Calculated properties

Task: estimate the r2SCAN+rVV10 result for a surface Al atom (bonded to 3 Al, and to 2 Cl and W of the adsorbate; 1.4 Å above the adsorbate-free surface's top heavy atom; one of 2 alike) beside the adsorbed product of the step WCl4* → WCl3* + Cl* (earlier: WCl5 dissociates at its bond to Cl) on clean Al(111) (coverage 0.91 per nm²) (remark: the product may have lower forms).
Answer: shortest bond length Al-Al 2.62 Å, longest bond length Al-Al 3.01 Å, shortest bond length Al-Cl (to the adsorbate) 2.25 Å, longest bond length Al-Cl (to the adsorbate) 2.39 Å and bond length Al-W (to the adsorbate) 2.60 Å